Simulation summary

1. Ba₂C₆O (space group P3̄m1, trigonal): DFT (r2SCAN) ΔH_f -0.7 eV per atom
2. (100)-oriented PdRuSbTe₃ surface (space group P2₁, monoclinic): r2SCAN+rVV10 specific surface energy 0.8 J m-2
3. Cd₆ZnSb₂Te₄ (space group C2, monoclinic): r2SCAN+rVV10 V/N 32 A^3/atom
4. Bi6SeO12 (space group R-3), Pb on Bi's site: the study of a defect (r2SCAN, along one configuration coordinate) total Huang-Rhys (HR) factor of the defect centre 17.3, acceptor emission bandwidth at RT 0.55 eV
5. K₃Y₃AgMg₄GaSe₃S₉ (space group P3, trigonal): DFT (r2SCAN) modulus of rigidity 23 GPa, E 61 GPa
6. (0001)-oriented Lu₂Co₃Ga surface (space group P6₃/mmc, hexagonal): DFT (r2SCAN) specific surface energy 1.6 J m-2
7. YNb₃O₆ (space group P1̄, triclinic): DFT (r2SCAN) magnetic moment 0.0 μB/atom
8. LiY7Ni7TiF40 (space group P1): r2SCAN+U modulus of rigidity 35 GPa, E 94 GPa